[r2SCAN] YMgAl₂ [P4/mmm, #123] (remark: metallic, and in good metals electrons carry most of the heat): bulk modulus divided by modulus of rigidity = 1.13, longitudinal elastic wave velocity (v_l) = 6.63 km/s, transverse sound velocity = 4.22 km/s, average elastic wave velocity v_m = 4.64 km/s, Debye characteristic temperature = 502 K, lower limit of lattice thermal conductivity = 1.1 W m⁻¹ K⁻¹
[r²SCAN+rVV10] Hg₂GeTe₄ [I4̄, #82]: nearest-neighbour bond length d(Ge–Te) = 2.61 Å, nearest-neighbour bond length d(Hg–Te) = 2.83 Å
[r²SCAN+rVV10] Sr₂Ag₂BiSb [P6̄m2, #187]: mean Bader charge on strontium atoms = 1.43 e, mean Bader charge on silver atoms = -0.39 e, mean Bader charge on bismuth atoms = -1.00 e, mean Bader charge on antimony atoms = -1.08 e
[r2SCAN] Sr3Au2Al9 [Immm]: volume = 21.4 Å^3/atom
[r²SCAN+U+rVV10] KCu₂MoBr₈ [P1̄, #2]: valence-band separation E_v1 − E_v2 within the VBM spin channel = 0.01 eV
[r²SCAN+rVV10 shifted to the HSE06 gap] In₃SeF₇ [P3m1, #156]: n_∞ = 1.60, clamped-ion dielectric permittivity ε(∞) = 2.56, index of refraction at 589 nm = 1.63, long-wavelength Δn = 0.003, double refraction for 589 nm light = 0.009, Abbe coefficient = 25
[HSE06] KEr(SO4)2 [P21/c] (remark: 4f levels left out): computed band gap = 8.01 eV
[r2SCAN] SrAg₂ZnGa [Imm2, #44]: L* value = 89, a* = -2, yellowness (b*) = 3, CIE 1976 a,b chroma = 4
[r²SCAN+rVV10] C18H12Dy2O14 [P-1]: hole effective mass at 4° from [11̄0] = 18 m_0, hole effective mass at 8° from [111̄] = 37 m_0
[r2SCAN] TaPd₈Au₂ [C2/m, #12]: worst-axis ρ_0λ = 30.2 ×10⁻¹⁶ Ω m²
[r2SCAN] Sr2PbGe2 [Cmmm]: density of states at the Fermi level = 0.33 per eV per atom
[r²SCAN+rVV10] ZnMnGa4Se8 [C2]: conduction-band density-of-states effective mass = 0.21 m_0, effective density of states at the conduction band edge at 300 K = 2.4e+18 cm⁻³, ΔE to next CB (same spin) = 0.45 eV, hole mass = 2.2 m_0, m_h* (DOS) = 4.4 m_0, effective density of states for holes at T = 300 K = 2.3e+20 cm⁻³
[r²SCAN+rVV10] C₄H₁₂Cl₄S₂Zr [Cc, #9]: hull distance = 10 meV per atom, cohesion energy = 3.94 eV/atom, ρ = 1.83 g/cm^3
[r²SCAN+rVV10 shifted to the HSE06 gap] EuBr2·6H2O [P321]: n_o(589 nm) = 1.62, refractive index at 589 nm for light polarized along c = 1.57
[r²SCAN+SOC] C₁₇H₁₈OS₂ [Iba2, #45]: VB spin splitting = 0.00 meV, CB spin splitting = 0.00 meV
[r2SCAN] KCoRuP2 [I-4m2]: formation energy = -0.67 eV/atom
[r2SCAN] TiCoAl [Pnma, #62]: average Bader volume of Ti = 10.5 Å³, average Bader volume of Co = 22.6 Å³, average Bader volume of Al = 8.1 Å³
[r²SCAN+rVV10] BaSrAs₄ [Pm, #6]: occupation n_5p per Ba atom = 6.0, barycentre of the filled part of the Ba 5p band referenced to the Fermi energy = -13.69 eV, occupation n_4s per As atom = 1.8, barycentre of the filled part of the As 4s band referenced to the Fermi energy = -10.84 eV, occupation n_4p per As atom = 3.8, barycentre of the filled part of the As 4p band referenced to the Fermi energy = -3.01 eV
[r2SCAN] Sc₃O₂N [Immm, #71]: volume-specific absorption cross-section σ_abs/V of a small sphere in H₂O (400–700 nm) = 73 μm²/μm³, volume-specific absorption cross-section σ_abs/V of a small sphere in H₂O (700–1350 nm) = 2.7 μm²/μm³
[r2SCAN] Ca3LaAu4 [Im-3m]: density of states at the Fermi level with spin-orbit coupling = 0.58 per eV per atom
[r2SCAN] Th2N2Te [I4/mmm]: N quadrupolar coupling constant C_Q (absolute value) = 0.347 MHz, frequency of the uppermost N NQR line = 0.260 MHz, principal EFG component V_zz at the Te site = -1.63 ×10²¹ V/m², Te-site field-gradient asymmetry parameter = 0.00
[r²SCAN+rVV10] C₆H₁₈MnN₄Se₃Sn [P1̄, #2]: valence-band separation E_v1 − E_v2 within the VBM spin channel = 0.17 eV
[r2SCAN] NaCu₃Te₂ [R3̄m, #166]: formation energy = -0.29 eV/atom
[r2SCAN] IrInSn₂ [Cmcm, #63], Ir-193 Moessbauer spectrometry: Ir IS vs. Ir metal = -0.67 mm/s